{"formula": "MgZr3Co8", "sg": "R3m", "case": "(01-12) surface", "xc": "DFT (r2SCAN)", "surface energy [J m-2]": 2.32}
{"formula": "In₃Te₂Se₂ (101̄) surface", "sg": "C2/m, monoclinic", "xc": "r2SCAN+rVV10", "surface energy [J m-2]": 0.36}
{"formula": "Tb₆RhCd₅ (012) surface", "sg": "Immm, orthorhombic", "xc": "DFT (r2SCAN)", "surface energy [J m-2]": 1.10}
{"formula": "CaMgNi₄ (311) surface", "sg": "F4̄3m, cubic", "xc": "DFT (r2SCAN)", "surface energy [J m-2]": 1.47}
{"formula": "hafnium carbodiimide (010) surface", "sg": "Pbcn, orthorhombic", "xc": "DFT (r2SCAN)", "surface energy [J m-2]": 0.61}
{"formula": "double perovskite Ba₂CaIrO₆ (111) surface", "xc": "DFT (r2SCAN)", "surface energy [J m-2]": 1.16}
{"formula": "BaBi₂O₆ (0001) surface", "sg": "P3̄1m, trigonal", "xc": "DFT (r2SCAN)", "surface energy [J m-2]": 0.68}
{"formula": "LiTi₃O₆ (201) surface", "sg": "Cm, monoclinic", "xc": "DFT (r2SCAN)", "surface energy [J m-2]": 0.83}
{"formula": "weberite calcium pyroantimonate (110) surface", "xc": "r2SCAN+rVV10", "surface energy [J m-2]": 1.51}
{"formula": "ZrOsSi (100) surface", "sg": "Pnma, orthorhombic", "xc": "DFT (r2SCAN)", "surface energy [J m-2]": 2.44}
{"formula": "NdPt3B", "sg": "P4mm", "case": "(001) surface", "xc": "DFT (r2SCAN)", "surface energy [J m-2]": 1.44}
{"formula": "Y3NiGa10", "sg": "Pmmm", "case": "(100) surface, no spin", "xc": "DFT (r2SCAN)", "surface energy [J m-2]": 1.23}
{"formula": "rhombohedral nickel carbide (112̄3) surface", "case": "ISPIN = 1", "xc": "DFT (r2SCAN)", "surface energy [J m-2]": 2.08}
{"formula": "CaZnF₄ (213) surface", "sg": "I4₁/a, tetragonal", "xc": "r2SCAN+rVV10", "remark": "perhaps lowered by a distortion", "surface energy [J m-2]": 0.69}
{"formula": "Mg₃In₂Se₆ (112̄3) surface", "sg": "R3, rhombohedral", "xc": "r2SCAN+rVV10", "surface energy [J m-2]": 0.58}
{"formula": "Cu₆MoO₈ (201) surface", "sg": "Pm3̄, cubic", "xc": "DFT (r2SCAN)", "remark": "may be polar", "surface energy [J m-2]": 0.70}